DFT results

- ICl in Aem2, no. 39, element: Cl: r2SCAN+D4 with spin-orbit coupling field gradient Vzz at Cl 35.33 10²¹ V/m², asymmetry η of the gradient at Cl 0.11, quadrupole coupling of ³⁵Cl 69.79 MHz, quadrupole resonance frequency of ³⁵Cl 34.96 MHz
- HCl in P213, no. 198: r2SCAN+D4 field gradient Vzz at Cl 30.57 10²¹ V/m², asymmetry η of the gradient at Cl 0.00, quadrupole resonance frequency of ³⁵Cl 30.20 MHz, quadrupole coupling of ³⁵Cl 60.40 MHz
- GaPBr4Cl4 in I-4, no. 82: r2SCAN+D4 field gradient Vzz at Cl 32.36 10²¹ V/m², asymmetry η of the gradient at Cl 0.02, quadrupole resonance frequency of ³⁵Cl 31.96 MHz, quadrupole coupling of ³⁵Cl 63.92 MHz
- Cs2CeCl6 in P-3m1: r2SCAN+rVV10 field gradient Vzz at Cl 3.51 10²¹ V/m², asymmetry η of the gradient at Cl 0.38, quadrupole resonance frequency of ³⁵Cl 3.55 MHz, quadrupole coupling of ³⁵Cl 6.93 MHz
- Te3Cl2 in P2/c, no. 13: r2SCAN+D4 field gradient Vzz at Cl 17.42 10²¹ V/m², asymmetry η of the gradient at Cl 0.17, quadrupole resonance frequency of ³⁵Cl 17.29 MHz, quadrupole coupling of ³⁵Cl 34.40 MHz
- GeBr5Cl in P1, no. 1, element: Cl: r2SCAN+rVV10 field gradient Vzz at Cl 49.04 10²¹ V/m², asymmetry η of the gradient at Cl 0.02, quadrupole coupling of ³⁵Cl 96.87 MHz, quadrupole resonance frequency of ³⁵Cl 48.44 MHz
- (CF4)(ClF) in Pm, no. 6: DFT (r2SCAN) field gradient Vzz at Cl 75.10 10²¹ V/m², asymmetry η of the gradient at Cl 0.01, quadrupole resonance frequency of ³⁵Cl 74.18 MHz, quadrupole coupling of ³⁵Cl 148.35 MHz
- SnCl3F in P63/m: DFT (r2SCAN) field gradient Vzz at Cl 26.23 10²¹ V/m², asymmetry η of the gradient at Cl 0.08, quadrupole resonance frequency of ³⁵Cl 25.94 MHz, quadrupole coupling of ³⁵Cl 51.82 MHz
- GaTeCl in Pnnm, no. 58: r2SCAN+D4 field gradient Vzz at Cl 17.37 10²¹ V/m², asymmetry η of the gradient at Cl 0.00, quadrupole resonance frequency of ³⁵Cl 17.15 MHz, quadrupole coupling of ³⁵Cl 34.31 MHz
- ordered SClI in C2/c, no. 15: DFT (r2SCAN) field gradient Vzz at Cl 37.90 10²¹ V/m², asymmetry η of the gradient at Cl 0.09, quadrupole resonance frequency of ³⁵Cl 37.49 MHz, quadrupole coupling of ³⁵Cl 74.87 MHz
- Ag2PtCl6 in P-31m, no. 162: r2SCAN+rVV10 field gradient Vzz at Cl 27.65 10²¹ V/m², asymmetry η of the gradient at Cl 0.35, quadrupole resonance frequency of ³⁵Cl 27.85 MHz, quadrupole coupling of ³⁵Cl 54.62 MHz
- AlICl6 in P21, no. 4: r2SCAN+D4 field gradient Vzz at Cl 37.47 10²¹ V/m², asymmetry η of the gradient at Cl 0.20, quadrupole resonance frequency of ³⁵Cl 37.25 MHz, quadrupole coupling of ³⁵Cl 74.02 MHz
- TeCl3F3 in R3m: r2SCAN+D4 field gradient Vzz at Cl 33.50 10²¹ V/m², asymmetry η of the gradient at Cl 0.00, quadrupole resonance frequency of ³⁵Cl 33.09 MHz, quadrupole coupling of ³⁵Cl 66.18 MHz
- AlPBr4Cl4 in P-4m2, no. 115: r2SCAN+D4 field gradient Vzz at Cl 32.48 10²¹ V/m², asymmetry η of the gradient at Cl 0.02, quadrupole resonance frequency of ³⁵Cl 32.08 MHz, quadrupole coupling of ³⁵Cl 64.16 MHz
- SeCl2 in P41212, no. 92: r2SCAN+D4 field gradient Vzz at Cl 29.75 10²¹ V/m², asymmetry η of the gradient at Cl 0.08, quadrupole resonance frequency of ³⁵Cl 29.42 MHz, quadrupole coupling of ³⁵Cl 58.78 MHz
- HgCl4 in I4/m: r2SCAN+rVV10 field gradient Vzz at Cl 32.42 10²¹ V/m², asymmetry η of the gradient at Cl 0.19, quadrupole resonance frequency of ³⁵Cl 32.22 MHz, quadrupole coupling of ³⁵Cl 64.05 MHz
- Ag3IBr3Cl in Aem2, no. 39: r2SCAN+rVV10 field gradient Vzz at Cl 38.89 10²¹ V/m², asymmetry η of the gradient at Cl 0.04, quadrupole resonance frequency of ³⁵Cl 38.43 MHz, quadrupole coupling of ³⁵Cl 76.83 MHz
- NOClF4 in Cm, no. 8: r2SCAN+D4 field gradient Vzz at Cl -75.75 10²¹ V/m², asymmetry η of the gradient at Cl 0.02, quadrupole resonance frequency of ³⁵Cl 74.82 MHz, quadrupole coupling of ³⁵Cl 149.64 MHz
- AuICl2 in C2/m, no. 12: DFT (r2SCAN) field gradient Vzz at Cl 29.50 10²¹ V/m², asymmetry η of the gradient at Cl 0.15, quadrupole resonance frequency of ³⁵Cl 29.26 MHz, quadrupole coupling of ³⁵Cl 58.29 MHz
- NO3Cl in P21, no. 4, element: Cl: r2SCAN+rVV10 field gradient Vzz at Cl 59.19 10²¹ V/m², asymmetry η of the gradient at Cl 0.06, quadrupole coupling of ³⁵Cl 116.94 MHz, quadrupole resonance frequency of ³⁵Cl 58.50 MHz
- AlSO2Cl3 in P-1, no. 2: r2SCAN+D4 field gradient Vzz at Cl 32.08 10²¹ V/m², asymmetry η of the gradient at Cl 0.01, quadrupole resonance frequency of ³⁵Cl 31.69 MHz, quadrupole coupling of ³⁵Cl 63.38 MHz